Computed values

Crystal & Symmetry & Case & Functional & Computed bandgap energy [eV] & observed \\
\hline
Zn4InGaO7 & P63/mmc & - & RS-DDH & 3.13 & Zn4InGaO7 (amorphous): optical gap 2.85 eV (298 K, nominal target composition, film Zn content differs, Tauc plot) \\
C$_{18}$H$_{16}$Cl$_{2}$N$_{4}$Pd & P$\bar{1}$ & at 1.5 GPa & HSE06+D3 & 4.18 & - \\
Cr$_{3}$GaC$_{2}$ & P6$_{3}$/mmc & +1% uniaxial strain along [11-20], other dimensions held & PBEsol+DMFT & 0.00 & - \\
BaRhIrSi2 & I-4m2 & - & GGA-PBEsol & 0.00 & - \\